* a shorted capacitor of tetragonal (P4mm) BaTiO3 (001) between Pt(001) electrodes, 17 cation planes thick, ending in BaO, fcc Pt strained to fit the film, abrupt single-domain model, with Sr in place of all the outermost cations at its top interface, polarized toward the top interface, planes counted from the interface that the polarization points away from: r²SCAN+rVV10 (remark: not checked against measurements) Fermi-level density of states of cation layer 13 1.3e-06 per eV per cation, Fermi-level density of states of cation layer 14 0.00072 per eV per cation, Fermi-level density of states of cation layer 15 6.6e-05 per eV per cation, Fermi-level density of states of cation layer 16 0.015 per eV per cation, Fermi-level density of states of cation layer 17 0.027 per eV per cation